DFT results

| Formula | Space group | System | Theory | Remark | Calculated band gap [eV] |
|---|---|---|---|---|---|
| BiLaTe2F2 | P3m1, no. 156 | 1 + 1 superlattice | HSE06@PBE | doubtful: differences from other cells or methods may come from unequal k-meshes, smearings or other settings | 1.69 |
| InS (indium monosulfide) | - | sheet, two layers, parallel, S over In | HSE06@PBE | - | 2.09 |